{"compound": "Sc₃CuAl₃Si₂", "space_group": "P6̄2m", "system": "face: (1 0 0), rich: Al", "method": "r2SCAN", "minimum surface energy among (100) terminations at the Al-rich end of the chemical potential range [J/m^2]": 1.15, "WF of the (100) termination with the lowest surface energy at the Al-rich chemical potential limit [eV]": 4.39}